Calculated properties

[DFT-r2SCAN] Ag2ClBr (I-42d), (110) surface, 8.5 Å film: electron affinity = 4.7 eV
[HISS] CuC₄N₂H₄Cl₂ (C2/m), nanosheet, 3-layer-thick film: electron affinity = 3.8 eV
[HSE06+D3] silicon phosphide (R3̄m), nanosheet, 1 layer thick: electron affinity = 3.9 eV
[DFT (LDA)] Pt₃SnS₈ (P2/m), nanosheet, 2-layer-thick film: electron affinity = 5.1 eV
[DFT (LDA)] HgCu₂SiSSe₃ (010) surface (Cm), t_film = 12.0 Å: electron affinity = 4.6 eV
[DFT-PBEsol] Zn₃S₂Se (112̄0) surface (P3m1), t_film = 7.7 Å: electron affinity = 3.7 eV
[HISS] AuBa₂N (112̄0) surface (R3m), t_film = 6.0 Å: electron affinity = 1.6 eV
[DFT-PBEsol] ordered Rb₀.₅Li₀.₅Cl (100) surface (Cmcm), t_film = 6.1 Å: electron affinity = 1.6 eV
[DFT-HSE06] AgScSe₂ (100) surface (P2₁2₁2₁), t_film = 9.9 Å: electron affinity = 3.9 eV
[DFT-PBEsol] Cu2CdSiS3Se (Cm), (010) surface, 11.6 Å film: electron affinity = 4.3 eV
[GAM] ZrTeHI, sheet (remark: doubtful): electron affinity = 2.8 eV
[HLE16] Ag2SnSe3 (Cmc21), (010) surface, 7.3 Å film: electron affinity = 5.7 eV
[DFT (LDA)] SrCF (010) surface (C2/m), t_film = 8.1 Å: electron affinity = 1.5 eV
[DFT-PBEsol] AcOH (110) surface (F4̄3m), t_film = 6.2 Å: electron affinity = 0.9 eV
[DFT-HSE06] CdPb₂SeTe₂ (010) surface (Imm2), t_film = 9.3 Å: electron affinity = 3.8 eV
[DFT-PBEsol] CrAsTe (001) surface (P2₁3), t_film = 9.4 Å: electron affinity = 4.6 eV
[HSE12] ordered In₀.₈Al₀.₂As₀.₆Sb₀.₄ (112̄0) surface (R3m), t_film = 4.4 Å (remark: doubtful: this k-mesh is coarse for a metal): electron affinity = 3.4 eV
[vdW-DF3-opt1] scheelite hafnium germanate (101) surface, t_film = 13.2 Å: electron affinity = 3.1 eV
[DFT-PBEsol] LuLiTe₂ (112̄0) surface (R3̄m), t_film = 10.5 Å: electron affinity = 3.8 eV
[HISS] ordered Hg₀.₂Zn₀.₈Se₀.₂Te₀.₈ (112̄0) surface (R3m), t_film = 4.3 Å: electron affinity = 3.0 eV
[sX-LDA] AcTlSe2 (R-3m), (11-20) surface, 6.8 Å film: electron affinity = 3.2 eV
[HSE12] La2FeCoO6 (R-3), (11-20) surface, 10.9 Å film: electron affinity = 3.6 eV
[HISS] Cs2WO2F4 (C2/m), (010) surface, 12.3 Å film: electron affinity = 2.5 eV
[r2SCAN+D3(BJ)-ATM] Ti2SnO6 (P-31m), (10-11) surface, 12.4 Å film: electron affinity = 4.9 eV
[HSE06+D3] AuHS (Aem2), nanosheet, 1 layer thick: electron affinity = 2.4 eV
[DFT (LDA)] Tl₂CaBr₄ (100) surface (C2/m), t_film = 12.2 Å: electron affinity = 3.2 eV
[DFT-r2SCAN] ordered Cs₀.₅K₀.₅CdP (112̄0) surface (P3̄m1), t_film = 8.8 Å: electron affinity = 2.3 eV
[HSE12+SOC] PdCs₂S₂ (100) surface (Cmc2₁), t_film = 3.7 Å: electron affinity = 2.1 eV
[HSEsol] ordered Mg₀.₄Zn₀.₆S₀.₂Se₀.₈ (010) surface (Cm), t_film = 8.1 Å: electron affinity = 3.4 eV
[HLE17] SnCaF₆ (001) surface (Fm3̄m), t_film = 12.7 Å: electron affinity = 5.6 eV
[PBEsol+D3(BJ)] PbCs₂SbH (010) surface (P2₁/m), t_film = 7.0 Å: electron affinity = 1.8 eV
[HISS] LaBaNO (100) surface (Pca2₁), t_film = 3.7 Å: electron affinity = 1.0 eV